Ni2SbBr in P-6m2 | DFT (PBE) | formation energy from the elements -0.02 eV/atom
HfZr3C2N2 in Pmm2 | PET-OMat-S (machine-learned potential) | formation energy from the elements -1.43 eV/atom
AlP3N4 in Pmm2 | PBE+D3(BJ) | formation energy from the elements 0.19 eV/atom
Hf3Se4Te2 in P3m1 | rVV10 | formation energy from the elements -1.10 eV/atom
AlB7P8 in Imm2 | vdW-DF-C09 (remark: doubtful: it includes the strain energy of another functional's geometry) | formation energy from the elements 0.23 eV/atom
W4S3Se5 in P3m1 | r2SCAN+rVV10 (remark: doubtful: it includes the strain energy of another functional's geometry) | formation energy from the elements -0.72 eV/atom
Sc3SbSeTe5 in Cm | PET-OMAD-S (machine-learned potential) | formation energy from the elements -0.96 eV/atom
ordered Ba0.5Sr0.5Hf0.5Zr0.5O3 in Pmmm | DFT (LDA) (remark: doubtful: it includes the strain energy of another functional's geometry) | formation energy from the elements -3.73 eV/atom
BaTiO3 in Amm2 | MACE-MPA-0+D3(BJ) (machine-learned potential) | formation energy from the elements -3.32 eV/atom; vs expt.: BaTiO3 (P4mm): formation enthalpy -1659.8 kJ/mol (298 K)
TaVS2Se2 in P3m1 | PBE+D3(BJ) | formation energy from the elements -0.91 eV/atom
B1-molybdenum mononitride | PET-OMAD-S (machine-learned potential) | formation energy from the elements -0.23 eV/atom; vs expt.: MoN (phase not stated): formation enthalpy -70 kJ/mol
Hf4NiGa5 in P4/m | DFT (PBE) | formation energy from the elements -0.38 eV/atom